{"compound": "triclinic C2H2BClF3N", "space_group": "P-1, No. 2", "method": "LDA", "remark": "doubtful", "hole eff. mass (directional harmonic avg.) [m0]": 5.072}